First-principles data

HSE06 gives FeAg3F8 (space group P1, No. 1) a calculated smallest valence-to-conduction band separation at the same k-point of 1.07 eV. r2SCAN+rVV10 gives Pb2K5S5 (space group C2/m, No. 12) an E_F-referenced center of mass of the occupied S 3p partial DOS of -2.30 eV.